With DFT (r2SCAN), we obtain for NiO2 (space group R-3m) a bulk modulus of 66 GPa.

With DFT (r2SCAN), we obtain for the (0001) surface of Pb3Ta4O13 (space group R3m) a surface energy of 0.97 J/m2.